- hydrogenated amorphous silicon carbonitride (SiCN:H) with 39% H (modelled as Si36N22C28H54), reaction Si-CH3 + HCl → Si-Cl + CH4 of one molecule with one Si-CH3 bond, at one 1.87 Å bond picked for a low transition state and for a low product, with the attacked Si bonded to 2 N and 2 C, and the leaving C to 3 H and 1 Si at angles of 110°, 111° and 113° to the bond: r2SCAN+rVV10 (remark: not checked against measurements; the glass is a bond-switching model) energy of the molecule beside the bond before it reacts (relative to the free gas and the empty glass) 0.04 eV